Computed values

crystal, space group, case, method, remark, specific surface energy [J/m²]
Sc₃P₂S, No. 71, (1 0 5) facet, r²SCAN, -, 1.0
V5Al2C3, R-3m, (01-15) surface, r²SCAN, -, 2.4
Pb₃SnTe₄, No. 123, (0 0 1) facet, r2SCAN+rVV10, -, 0.3
Bi₁₂NiIn₃O₂₈, No. 1, (1 1 1̄) facet, r²SCAN, perhaps lowered by a distortion, 0.7
Nb2GeC MAX phase, P63/mmc, (10-12) surface, r²SCAN, -, 2.2
SrNi₂Al₉, No. 191, "(202̄1) facet, spin-unpolarized", r²SCAN, -, 1.0
RuIn₃₂As₇P₂₄, No. 1, (1 1̄ 0) facet, r2SCAN+rVV10, -, 0.8
Cr₂MnFeAl₂, No. 99, (1 1 0) facet, r²SCAN, -, 1.8
Ag₂SiO₃ (silver metasilicate), No. 19, (0 2 1) facet, r²SCAN, may be polar, 0.9
Nb₃Mo₇, No. 12, (2 0 1̄) facet, r2SCAN+rVV10, -, 3.6
Ba₁₁Sr₄PdO₁₆, No. 139, (0 0 1) facet, r²SCAN, -, 0.4
MgPd₂, No. 62, (0 1 3) facet, r²SCAN, -, 1.4